Simulation summary

Compound, Symmetry, Case, Method, Remark, Result
β-Ga2O3, C2/m, "P on O's site, on the O site with 3 Ga neighbours at a mean 1.91 Å, net spin 1 μB at charge +2 and 0 μB at charge +1, in a metastable form at charge +1", DD-r2SCAN, one charge is never the lowest (negative U); such values missed their lab check, free-to-bound emission linewidth at 0 K (electron capture in charge state +2) 0.52 eV
clean Si(001)-2×1, -, "band of the twist of SiH2 bonded to C and Ge (mixed with the rock of CH3 bonded to Si; one mode per cell) at the reacting site after the step SiH3CH3(g) → SiH2CH3* + H* (at neighbouring atoms of two dimers in one row (bare Ge and bare Ge)), 2.4 nm² cell", r2SCAN+rVV10, not checked against measurements; the product may have lower forms, IR intensity per cell from the dynamic dipole normal to the surface 0.0 km/mol
Pca2_1 ZrO2 (111) slab in vacuum (6 cation layers), -, "P_s along c, 1 × (OH⁻ on the + face, H⁺ on the − face) adsorbed per cell of area 46 Å²", r2SCAN+rVV10, not checked against measurements, mean cation–O bond length for 2-coordinate O on the negatively polarized surface 2.01 Å; average Bader charge of O bonded to 2 cations at the negative polar face -1.28 e; mean cation–O bond length for 3-coordinate O on the negatively polarized surface 2.16 Å; average Bader charge of O bonded to 3 cations at the negative polar face -1.34 e; mean cation–O bond length for 4-coordinate O on the negatively polarized surface 2.19 Å; average Bader charge of O bonded to 4 cations at the negative polar face -1.34 e
trigonal Ta2C, "P-3m1, No. 164", Pt at the Ta position, RPBE on r2SCAN geometries, not checked against measurements, "Pt impurity formation energy, referenced to bulk Pt and bulk Ta 2.19 eV"
cyclo[C(CH2CH3)(SiI3)CHCHCHCH] adsorbed on Ni/Si-terminated NiSi(010) (axes b < a < c), -, -, rev-vdW-DF2, -, shortest C–Si bond length between adsorbate and surface 1.93 Å; shortest C–Ni bond length between adsorbate and surface 2.15 Å; longest C-C bond length in the adsorbate 1.55 Å; intra-adsorbate C–Si bond length 2.00 Å; intra-adsorbate Si–I bond length 2.48 Å
inward diffusion of O at the Ru(10-11) surface, -, "the most weakly bound atom of an adsorbed layer of 4.5 O atoms/nm² (3 per cell), with the others left on the surface, from its most stable site on the surface to that up to 2.15 Å deep", r2SCAN+rVV10 on rescaled rev-vdW-DF2 geometries, not checked against measurements, overall energy barrier without zero-point correction 3.08 eV
3C-GaP, -, Br at the P position, HSE06, -, ε(2+/+) − E_v 1.64 eV; E_c − ε(2+/+) 0.62 eV; ε(+/0) − E_v 1.96 eV; donor ionization energy (+/0) 0.30 eV
amorphous oxide of Ga and Zn in the atomic ratio 1:5, -, "Ga atom (bonded to 4 O; 3.55 Å from the defect) at an O vacancy (charge +2; the missing O was bonded to 2 Ga and 1 Zn; nearest metals Zn at 2.3 Å, Ga at 2.9 Å, Ga at 2.9 Å, Zn at 3.0 Å and Zn at 3.2 Å)", r²SCAN, such values missed their lab check; a learned potential made the glass; includes a lasting rearrangement of the glass, gallium-71 quadrupolar coupling C_Q 11.8 MHz; η (EFG) 0.56
Al2O3-covered Ge(001), -, O atom (bonded to 4 Al at 1.79 to 2.08 Å; 2.5 Å from the defect's centre; 2.9 Å into the amorphous Al2O3 from the interface) at an O vacancy (charge +2; 3.5 Å into the amorphous Al2O3 from the interface) in a stack, HSE06 ΔSCF, atoms' shifts narrowly missed their lab check; one small model of the interface; includes a wider rearrangement of the stack, O 1s chemical shift relative to the same atom in the absence of the defect 2.43 eV
O-vacancy defect in an a-In-Y-O film composition of In:Y = 5:1 (atomic), -, mean of the values at the individual sites, HISS + transition-state theory with r2SCAN prefactors, a learned potential made the glass; not checked against measurements; only 6 of 12 sites gave a value; in r2SCAN it would probably ionise first at most sites; a larger cell would probably lower r2SCAN's barrier at most sites, "log10 vacancy hopping rate [s⁻¹], lowest-E_a jump, charge 0, 100 °C -6.0; log10 vacancy hopping rate [s⁻¹], lowest-E_a jump, charge 0, 250 °C -0.5; log10 vacancy hopping rate [s⁻¹], lowest-E_a jump, charge 0, 400 °C 2.6"
2H-AlN, -, "Cr at the Al position, charge -1, spin 2, about C3v symmetry, nucleus: Al with 4 N at 1.86 to 1.91 Å, 3.08 Å from the atom with the most spin, mean of 3 alike", PBEsol on HSE06 geometries, the isotropic part lacks core polarization, ²⁷Al Fermi contact coupling A_iso 5.49 MHz; axial part b of the aluminum-27 hyperfine interaction (A∥ = A_iso + 2b) 0.54 MHz
"fluorinated wurtzite ZnO(10-10), with 11.9 F per nm²", -, "C atom (in C5HF6O2; bonded to O and 2 C; one of 2 alike) of reacted hexafluoroacetylacetone (enol) (split into C5HF6O2 (on Zn) and H (on O)), coverage 0.75 per nm²", PBEsol ΔSCF on r2SCAN+rVV10 geometries, "its lab check passed, but had no case like this; the surface is metastable, as it has a lower form; other products may be lower; less sure, as electrons probably drifted into a level that the hole pulls down", "E_B(C 1s) (adsorbate-free surface E_vac = 0, calibrated to one experimental line) 293.37 eV"
"fully NH-covered TiN(111), with NH on the N sites that continue the bulk lattice", -, "intact adsorbed hexafluoroacetylacetone (enol), at a coverage of 1.08/nm²", r2SCAN on r2SCAN+rVV10 geometries, an idealized termination; a bond of the surface opens, work function with the adsorbate present 4.61 eV
ferroelectric Pca2_1 HfO2(001) film sandwiched between Ti-terminated TiN(111) electrodes under short-circuit conditions, -, "8 cation planes thick, rock-salt TiN strained to fit the film, abrupt single-domain model, polarization counted from cubic fluorite, with 1/2 F added for each outermost cation at its top interface", r2SCAN+rVV10, "not checked against measurements; such voltages were far off in lab checks, mostly with the wrong sign", "built-in potential V_bi (n-type Schottky barrier at the top electrode minus that at the bottom, at D = 0) -0.13 V"
amorphous-phase InGaZnO4, -, "reaction In-O + NH3 → In-NH2 + H-O of one molecule with one In-O bond, one scissile bond of 2.12 Å picked for a low-energy TS, attacked In centre bearing 6 O, departing O bearing 1 Zn and 2 In at 116° and 138° to the scissile bond", rev-vdW-DF2 on r2SCAN+rVV10 geometries, not checked against measurements; a learned potential made the glass; other bonds change too; the search is unsure in glasses with a metal, E(pre-reaction complex) − E(empty glass) − E(free molecule) 0.57 eV
β-Si3N4(0001) with 6.0 NH2 and 6.0 NH per nm², -, "band of the rock of NH2 bonded to Si (2 modes per cell) at the reacting site after the step N-H* + Mo(NtBu)2(NMe2)2 → N-Mo(NtBu)2(NMe2)* + HNMe2, 1.5 nm² cell", PBEsol, "not checked against measurements; the product may have lower forms; rough, from few k-points", IR intensity per cell summed over both in-plane directions 120 km/mol